First-principles data

1. amorphous HfAl2O5, reaction Al-O + H2 → Al-H + H-O of one molecule with one Al-O bond, at one 1.8 Å bond picked for a low transition state, with the attacked Al bonded to 4 O, and the leaving O to 3 Al at angles of 120° and 131° to the bond, at the transition state: r2SCAN+rVV10 (remark: a learned potential made the glass; other bonds change too) distance of the departing oxygen atom from the attacked aluminum atom 3.10 Å, Al–H distance (attacked atom to the molecule's attacking atom) 1.77 Å, H···H distance (attacking atom of the molecule to transferred atom) 0.87 Å, distance of the transferred hydrogen atom from the leaving oxygen atom 1.39 Å